First-principles data

Within r²SCAN with HSE06's shift, non-crystalline As0.31Se0.28S0.41 (remark: a learned potential made the glass) is found to have a n(1550 nm) of 2.561.
Within DFT (r2SCAN), non-crystalline In0.2Ge0.08Te0.72 (remark: a learned potential made the glass) is found to have a static relative permittivity ε_r of 24.0.
amorphous Y92Si8 oxynitride with 12% N was studied in DFT (r2SCAN) (remark: a learned potential made the glass), where its static relative permittivity ε_r equals 18.6.
non-crystalline Hf0.84Si0.11Ta0.05O2.02 was studied in r²SCAN+rVV10 (remark: a learned potential made the glass), where its gravimetric density equals 8.600 g/cc, its Young's modulus equals 140 GPa, its cation coordination number (mean) equals 6.11, its bond length averaged over all bonds equals 2.066 Å and its ΔE_f equals -3.60 eV atom⁻¹.
non-crystalline Hf0.49Ta0.23Mg0.17Al0.11O1.89 was studied in r²SCAN+rVV10 (remark: a learned potential made the glass), where its gravimetric density equals 7.802 g/cc, its Young's modulus equals 131 GPa, its cation coordination number (mean) equals 5.80, its bond length averaged over all bonds equals 2.037 Å and its ΔE_f equals -3.40 eV atom⁻¹.
amorphous Sn6Te74S20 was studied in r²SCAN+rVV10 (remark: a learned potential made the glass), where its gravimetric density equals 5.310 g/cc, its Young's modulus equals 19.6 GPa, its mean coordination number (MCN) equals 2.37, its bond length averaged over all bonds equals 2.722 Å and its ΔE_f equals 0.0629 eV atom⁻¹.
Within DFT (r2SCAN), amorphous Al38La31Hf24Zr7 oxide (remark: a learned potential made the glass) is found to have a static relative permittivity ε_r of 18.0.
non-crystalline In0.16Ge0.18Te0.66 was studied in r²SCAN with HSE06's shift (remark: a learned potential made the glass; this method failed a lab check: Tauc gap, between like materials), where its calculated E_g (Tauc) equals 0.595 eV.
non-crystalline Zn0.57Sn0.25Ge0.11In0.07O1.395 was studied in r²SCAN with HSE06's shift (remark: a learned potential made the glass), where its n(633 nm) equals 2.039.
Within r²SCAN+rVV10, non-crystalline Ta0.62Hf0.23Si0.08Sr0.07O2.24 (remark: a learned potential made the glass) is found to have a gravimetric density of 7.190 g/cc, a Young's modulus of 90.1 GPa, a cation coordination number (mean) of 5.69, a bond length averaged over all bonds of 2.030 Å and a ΔE_f of -3.20 eV atom⁻¹.
Within r²SCAN+rVV10, non-crystalline Zr0.7Y0.21Hf0.09O1.895 (remark: a learned potential made the glass) is found to have a gravimetric density of 5.798 g/cc, a Young's modulus of 140 GPa, a cation coordination number (mean) of 6.54, a bond length averaged over all bonds of 2.170 Å and a ΔE_f of -3.72 eV atom⁻¹.
non-crystalline Si0.3Ga0.29Sn0.21In0.2O1.755 was studied in DFT (r2SCAN) (remark: a learned potential made the glass), where its static relative permittivity ε_r equals 10.0.
Within r²SCAN+rVV10, amorphous Al60Hf29Y6Sr5 oxide (remark: a learned potential made the glass) is found to have a gravimetric density of 5.568 g/cc, a Young's modulus of 145 GPa, a cation coordination number (mean) of 5.40, a bond length averaged over all bonds of 2.006 Å and a ΔE_f of -3.44 eV atom⁻¹.
Within r²SCAN with HSE06's shift, non-crystalline Si0.5Ba0.25P0.25O1.875 (remark: a learned potential made the glass) is found to have a calculated E_g (Tauc) of 6.90 eV and a n(633 nm) of 1.570.
amorphous Ge20S80 was studied in r²SCAN with HSE06's shift (remark: a learned potential made the glass), where its n(1550 nm) equals 2.061.
Within r²SCAN with HSE06's shift, non-crystalline In0.38Ga0.35Sn0.27O1.64 (remark: a learned potential made the glass) is found to have a n(633 nm) of 2.034.